Within HSE06-D3(BJ), the band of the bend of OH bonded to Si (mixed with the motion of the slab's own bonds; Si-O stretch of OH bonded to Si; 8 modes per cell) on α-cristobalite SiO<sub>2</sub>(101) with a single-silanol density of 4.9 nm⁻² (1.6 nm² surface cell) (remark: not checked against measurements) is found to have an IR intensity per cell with the field normal to the surface of 790 km/mol.
Within GGA-PBEsol, the band of the N-C stretch of CH3 bonded to N (mixed with the C-C stretch of CH3 bonded to C; 3 modes per cell) at the reacting site after the step Si-H* + Hf(NEtMe)4 → Si-Hf(NEtMe)3* + HNEtMe on hydrogen-terminated silicon (111) with one hydrogen atom on every surface atom (1.2 nm² surface cell) (remark: not checked against measurements; the product may have lower forms) is found to have an IR intensity per cell with the field normal to the surface of 9.4 km/mol.
Within GGA-PBEsol, the band of the twist of NH2 bonded to two Si (mixed with the Mo-N stretch of N bonded to Mo and Si; the higher in wavenumber of 2 such; one mode per cell) at the reacting site after the step N-MoF5* + N2H4 → N-MoF4(NHNH2)* + HF (earlier: MoF6 binds at N-H and loses F as HF; one surface proton had also moved) on β-Si<sub>3</sub>N<sub>4</sub>(0001) surface terminated with 6.0 NH<sub>2</sub> and 6.0 NH per nm² (1.5 nm² surface cell) (remark: not checked against measurements; the product may have lower forms) is found to have an IR intensity per cell with the field normal to the surface of 31 km/mol.
The band of the rock of CH3 bonded to Si (mixed with the antisymmetric Si-C stretch of CH3 bonded to Si; the lower in wavenumber of 2 such; one mode per cell) at the reacting site after the step O-H* + SiMe2(NMe2)2 → O-SiMe2(NMe2)* + HNMe2 on hydroxylated α-Al<sub>2</sub>O<sub>3</sub>(0001) with a bridging OH density of 15.3 nm⁻² (1.4 nm² surface cell) was studied in GGA-PBEsol (remark: not checked against measurements; the product may have lower forms; rough, from few k-points), where its IR band intensity per simulation cell (sum over both field directions parallel to the surface) equals 8.4 km/mol.